Calculated properties

According to r2SCAN+rVV10, Im-3m Mo(110) on P-3m1 PtS2(0001) (remark: this method failed a lab check: work of separation) has a work of separation per unit area of 2.21 J/m².

According to r2SCAN+rVV10, the ZrW2 (100)/Y2BiO2 (001) interface has a work of separation per unit area of 3.41 J/m², a minimum distance across the interface d_min of 2.91 Å and a work function difference (ZrW2 minus Y2BiO2) of -1.44 eV.

According to r²SCAN, Ti5Si3 in contact with GaAs (100) has an interface energy of 0.533 J/m².

According to r2SCAN+rVV10 with HSE06 band edges, Rb2PtS2 (011)/hexagonal MoS2 (0001) has a band offset VBM(Rb2PtS2) − VBM(MoS2) of 0.542 eV and a band offset CBM(Rb2PtS2) − CBM(MoS2) of 1.51 eV.

At the r2SCAN+rVV10 with HSE06 band edges level, GaSb (110)/MgH2 (100) shows a band offset VBM(GaSb) − VBM(MgH2) of 3.16 eV and a band offset CBM(GaSb) − CBM(MgH2) of -1.11 eV.

According to r2SCAN+rVV10 with HSE06 band edges, Pm-3n Mo3Ga(110) on I23 Bi12GeO20(110) (remark: this method failed a lab check: a barrier's change between two metals on one substrate) has a Schottky barrier height for electrons of 1.17 eV and a Schottky barrier height for holes of 2.20 eV.

At the r2SCAN+rVV10 level, the SrZnO2 (100)/MoSe2 (0001) interface, fit 2 shows a work of separation per unit area of 0.370 J/m², a minimum distance across the interface d_min of 2.63 Å and an interfacial dipole energy of -0.114 eV.

At the r2SCAN+rVV10 level, the PtTe2 (0001)/ThTe (111) interface shows a work of separation per unit area of 2.93 J/m², a minimum distance across the interface d_min of 2.80 Å and a work function difference (PtTe2 minus ThTe) of 1.71 eV.

According to r2SCAN+rVV10, a MgCl2/Bi2Te2Se heterobilayer has an interlayer binding energy per unit area of 9.94 meV/Å^2, an interface spacing of 3.58 Å and an interface dipole potential step of -0.108 eV.

According to r2SCAN+rVV10, the Au (111)/Bi2Al4O9 (010) interface has a minimum distance across the interface d_min of 2.62 Å and an interfacial dipole energy of 1.10 eV.

At the r2SCAN+rVV10 with HSE06 band edges level, CaCO3 (0001)/Si (111) shows a band offset CBM(CaCO3) − CBM(Si) of 3.47 eV.

At the HSE06 + SOC level, InP/In0.6875Al0.3125P on InP(001) shows a band offset CBM(In0.6875Al0.3125P) − CBM(InP) of 0.416 eV, a band offset VBM(InP) − VBM(In0.6875Al0.3125P) of 0.0344 eV, a calculated bandgap of InP of 1.38 eV and a calculated bandgap of In0.6875Al0.3125P of 1.83 eV.

At the r2SCAN+rVV10 with HSE06 band edges level, rhombohedral MoS2 (0001)/trigonal Si3N4 (10-10) shows a band offset VBM(MoS2) − VBM(Si3N4) of 0.0167 eV and a band offset CBM(MoS2) − CBM(Si3N4) of -4.72 eV.

At the r2SCAN+rVV10 level, P-3m1 TiTe2(0001) on P42/m La2Pd2O5(100) (remark: this method failed a lab check: work of separation) shows a work of separation per unit area of 0.414 J/m².

According to r2SCAN+rVV10 with HSE06 band edges, tetragonal ZrO2 (001)/Ba2SnO4 (001) has a band offset VBM(ZrO2) − VBM(Ba2SnO4) of -1.10 eV and a band offset CBM(ZrO2) − CBM(Ba2SnO4) of 0.170 eV.

According to r2SCAN+rVV10, the Zr2Ni (211)/KN3 (100) interface has a minimum distance across the interface d_min of 2.04 Å and an interfacial dipole energy of 1.86 eV.